DFT results

Within r2SCAN, a neutral Sr interstitial in SrRhAs [P63/mmc] (24-atom cell) is found to have an electronic DOS in a window of about ±0.4 eV centered on the Fermi energy of 0.624 states/eV per atom. F on the C site in TaTi3C [C2/m] (1 in 6) was studied in r2SCAN, where its electronic DOS in a window of about ±0.4 eV centered on the Fermi energy equals 1.021 states/eV per atom. Within HSE06, Pt on the Pd site in CsCl-type AlPd (1 in 16) is found to have an electronic DOS in a window of about ±0.4 eV centered on the Fermi energy of 0.283 states/eV per atom. Ta on the Mo site in MoHfSi [P31m] (1 in 9) was studied in HSE06, where its electronic DOS in a window of about ±0.4 eV centered on the Fermi energy equals 0.572 states/eV per atom.